[transition-state theory on optB88-vdW//r2SCAN+rVV10 (no better than guessing on published processes)] wurtzite CoO(0001) with 5.7 bridging OH per nm² (a model of cobalt's native oxide) versus amorphous SiO2 with 4.1 OH per nm², initial uptake of MoCl5 with no inhibitor, precursor pressure of 10 Pa (remark: r2SCAN+rVV10 missed its lab check on sticking probabilities; first steps on ideal surfaces, not a film's selectivity; one patch of a glass that a learned potential made; the slab has a lower form; this approach missed its lab check on selectivity; this method nearly closes the oxide's gap; uptake on SiO2 may be too low; uptake on oxidised Co may be too high): log10 of the uptake rate on oxidised Co over that on SiO2 (250 °C) = 0.0, log10 of the uptake rate on oxidised Co over that on SiO2 (400 °C) = 0.4, log10 of the uptake rate on oxidised Co over that on SiO2 (550 °C) = 1.0